First-principles data

gaseous AlFI2⁺ (doublet, cation of: fluorodiiodoaluminium) was studied in ωB97X-D3(BJ), where its Al-F internuclear distance equals 1.611 Å, its center–ligand internuclear distance R(Al–I) equals 2.447 Å, its min ∠F-Al-I equals 137 deg, its maximum F-Al-I angle equals 138 deg and its ∠I–Al–I equals 85 deg.
The band of the symmetric N-H stretch of hydrogen-bonded NH2 bonded to Al (one mode per cell) at the reacting site after the step N-H* + Hf(NMe2)4 → N-Hf(NMe2)3* + HNMe2 on AlN(10-10), with one NH2 on each top Al and one H on each top N (0.9 nm² cell) was studied in rev-vdW-DF2 (remark: the product may have lower forms), where its mean length of the bonds involved in the stretch equals 1.027 Å.
An O atom (in C5H7O2; bonded to C, and to Zn of the surface; one of 2 alike) of reacted acetylacetone (enol) (split into C5H7O2 (on Zn) and H (on O)) on hydroxylated (0001) slab of wurtzite ZnO (bridging OH: 5.6 nm⁻²) (0.92 nm⁻² coverage) was studied in PBEsol ΔSCF on r²SCAN+rVV10 geometries (remark: not checked against measurements; the slab has an unscreened polarization field; other products may be lower), where its O 1s core-level shift vs. C-bonded O in gaseous Hacac equals -2.35 eV.
Within r²SCAN+rVV10, a free-standing (100) film of 6 cation layers cut from antipolar orthorhombic (Pbca) HfO2 (indexed on a 10.0 × 5.2 × 5.0 Å cell, with 2 × (O replaced by NH) on each face per 26 Å² cell) (remark: not checked against measurements; sensitive to the arrangement of H; the k-mesh can miss a band edge) is found to have a VBM depth below the mean vacuum level of the two faces of 5.59 eV, an electron affinity E<sub>vac</sub> − E<sub>C</sub> (avg. of both sides) of 1.90 eV and a calculated electronic band gap (counting any surface states) of 3.69 eV.
Within DFT-r2SCAN, an O atom (bonded to 1 In, 1 Ga and 2 Zn; 3.84 Å from the defect) at interstitial H (charge -1; as a hydroxyl; nearest metals Zn at 2.4 Å, Ga at 2.5 Å, Zn at 3.0 Å, In at 3.2 Å and Ga at 3.3 Å) in amorphous In-Ga-Zn-O (In:Ga:Zn = 4:2:3) (remark: such values missed their lab check; a learned potential made the glass; it may ionize in a larger cell; metals trap two of the electrons, and in HSE06 such forms are almost never as stable as charge +1; includes a lasting rearrangement of the glass) is found to have a ¹⁷O quadrupole coupling C_Q (eQV_zz/h) of 1.72 MHz and a quadrupolar asymmetry parameter η<sub>Q</sub> of 0.28.
the ionization of [Ni(C<sub>6</sub>H<sub>6</sub>O<sub>7</sub>)(H<sub>2</sub>O)<sub>3</sub>] in water to its conjugate base [Ni(C<sub>6</sub>H<sub>5</sub>O<sub>7</sub>)(H<sub>2</sub>O)<sub>3</sub>]⁻ and H⁺ (ligand, in any protonation state: citrate) was studied in r²SCAN-D4/SMD//B3LYP-D4 with no outer waters and a literature proton hydration energy (remark: the same calculation in ωB97M-V/SMD missed its lab check; the method's mean absolute error on like measurements is 4.0 log units), where its pKa (25 °C) equals 3.1.
Within DFT-r2SCAN, Nb substituting for Mo at the unstable stacking fault for 1/2[1-11] slip on (110) in Mo in Im-3m, No. 229 (remark: not checked against measurements) is found to have a segregation energy at the site closest to the fault plane (negative = bound) of -0.032 eV and a change in fault energy per 1% of sites, estimated for a dilute random solid solution of 2.6 mJ/m².
Within RPBE, Cl<sub>Si</sub> in platinum silicide Pt<sub>2</sub>Si in I4/mmm, No. 139 (remark: not checked against measurements) is found to have a formation energy relative to the most stable Cl site in the extreme Pt-rich limit, where a native defect has zero formation energy of 0.00 eV, a formation energy relative to the most stable Cl site in the extreme Si-rich limit, where a native defect has zero formation energy of 3.32 eV and a formation energy relative to the most stable Cl site, at the midpoint of the chemical potential range of 1.24 eV.
Within DFT-HSE06, a Zn atom (bonded to 4 O at 1.92 to 1.98 Å; 6.3 Å into the amorphous InGaZnO4 from the interface) in a stack of amorphous InGaZnO<sub>4</sub> with an amorphous HfO<sub>2</sub> overlayer (remark: one small model of the interface) is found to have an IAO-derived net atomic charge q(Zn) in the ground state of 1.53 e.
Within r²SCAN+rVV10//rev-vdW-DF2, *CH<sub>3</sub>NCH<sub>2</sub> → *CH<sub>3</sub>NCH + *H over Co(0001) (remark: the same calculation in rev-vdW-DF2 missed its lab check) is found to have an activation energy from the adsorbed reactant of 0.26 eV and a transition-state level on the energy profile, with the gas-phase reactant as zero of -1.42 eV.
gaseous Mo(EtCp)⁻ (septet, anion of: (ethylcyclopentadienyl)molybdenum) was studied in B2GP-PLYP-D3(BJ)//ωB97X-D3(BJ) (remark: the singlet is spin-contaminated, so the true gap may differ much), where its electronic energy of the singlet relative to the septet equals 0.44 eV.
A vacancy of Mg in MgO in Fm-3m (charge +2, spin 2, about D4h symmetry, nucleus: O with 6 Mg at 2.08 to 2.14 Å, 2.94 Å from the atom with the most spin, mean of 8 alike) was studied in DD-PBE0 on HSE06 geometries (remark: HSE06, which gave the structure, may spread the hole too far), where its isotropic hyperfine interaction with the oxygen-17 nucleus equals -0.62 MHz, its ¹⁷O dipolar hyperfine coupling T (A∥ = a<sub>iso</sub> + 2T) equals -1.16 MHz, its ¹⁷O quadrupole coupling constant equals -0.68 MHz and its ∫(ρ↑ − ρ↓) dV over the atom's Voronoi cell equals 0.024 electrons.